C12H11BNF3 (space group P1)
functional: the Bethe-Salpeter equation (on r2SCAN's bands)
S1 exciton binding energy (BSE): 1.071 eV
energy separation from S1 to the first bright excitonic state: 0.000 meV
energy difference ΔE between the first non-dark singlet state and the lowest singlet state: 0.000 meV
total oscillator strength density of the lowest-lying bright exciton: 0.62 per nm³
oscillator strength f of the lowest-energy bright exciton, maximized over light polarization: 1.9 per nm³
energy of the lowest singlet exciton relative to the lowest triplet: 1566.0 meV

PbFCl-type NdOCl
functional: the Bethe-Salpeter equation (on r2SCAN's bands)
S1 exciton binding energy (BSE): 0.368 eV
energy separation from S1 to the first bright excitonic state: 146 meV
energy difference ΔE between the first non-dark singlet state and the lowest singlet state: 146 meV
total oscillator strength density of the lowest-lying bright exciton: 0.70 per nm³
oscillator strength f of the lowest-energy bright exciton, maximized over light polarization: 1.0 per nm³
energy of the lowest singlet exciton relative to the lowest triplet: 36.7 meV

olivine-type Mg2GeS4, gap: G0W0
functional: the Bethe-Salpeter equation (on r2SCAN's bands)
S1 exciton binding energy (BSE): 0.412 eV
energy separation from S1 to the first bright excitonic state: 301 meV
energy difference ΔE between the first non-dark singlet state and the lowest singlet state: 205 meV
energy of the lowest singlet exciton relative to the lowest triplet: 182.9 meV

calcite-type AlBO3 (space group R-3c), gap: G0W0
functional: the Bethe-Salpeter equation (on r2SCAN's bands)
S1 exciton binding energy (BSE): 1.403 eV
energy separation from S1 to the first bright excitonic state: 656 meV
energy difference ΔE between the first non-dark singlet state and the lowest singlet state: 616 meV
total oscillator strength density of the lowest-lying bright exciton: 3.55 per nm³
oscillator strength f of the lowest-energy bright exciton, maximized over light polarization: 5.3 per nm³
energy of the lowest singlet exciton relative to the lowest triplet: 235.4 meV

TeSeO4 (space group P4_2/n)
functional: the Bethe-Salpeter equation (on r2SCAN's bands)
S1 exciton binding energy (BSE): 0.632 eV
energy separation from S1 to the first bright excitonic state: 380 meV
energy difference ΔE between the first non-dark singlet state and the lowest singlet state: 380 meV
energy of the lowest singlet exciton relative to the lowest triplet: 268.1 meV

KSbO2 (space group C2/c), gap: G0W0
functional: the Bethe-Salpeter equation (on r2SCAN's bands)
S1 exciton binding energy (BSE): 0.483 eV
energy difference ΔE between the first non-dark singlet state and the lowest singlet state: 345 meV
energy of the lowest singlet exciton relative to the lowest triplet: 270.4 meV

KAgS (space group Pnma)
functional: the Bethe-Salpeter equation (on r2SCAN's bands)
S1 exciton binding energy (BSE): 0.623 eV
energy separation from S1 to the first bright excitonic state: 16 meV
energy difference ΔE between the first non-dark singlet state and the lowest singlet state: 16 meV
total oscillator strength density of the lowest-lying bright exciton: 3.04 per nm³
oscillator strength f of the lowest-energy bright exciton, maximized over light polarization: 9.1 per nm³
energy of the lowest singlet exciton relative to the lowest triplet: 121.7 meV

Ca2ZnSb2O8 (space group C2/m), gap: G0W0
functional: the Bethe-Salpeter equation (on r2SCAN's bands)
S1 exciton binding energy (BSE): 0.569 eV
energy separation from S1 to the first bright excitonic state: 343 meV
energy difference ΔE between the first non-dark singlet state and the lowest singlet state: 343 meV
total oscillator strength density of the lowest-lying bright exciton: 0.20 per nm³
oscillator strength f of the lowest-energy bright exciton, maximized over light polarization: 0.6 per nm³
energy of the lowest singlet exciton relative to the lowest triplet: 83.2 meV